We ran r2SCAN with half a core hole on an O atom (of a hydroxyl; neighbours In at 2.06 Å (which has 4 O), In at 2.30 Å (5 O); H at 0.968 Å; 0.97 Å from the defect) at interstitial H (charge +1; as a hydroxyl; nearest metals In at 2.6 Å, In at 2.6 Å, Zn at 3.7 Å, Zn at 3.7 Å and Zn at 3.8 Å) in InGaZnO₄ (amorphous, low density, 4.75 g/cm³) (remark: such values missed their lab check; a learned potential made the glass) and found that its shift of the onset of the O K-edge absorption (relative to the same atom without the defect) is 2.01 eV and its shift of the centroid of the O K-edge absorption (relative to the same atom without the defect) is 1.53 eV.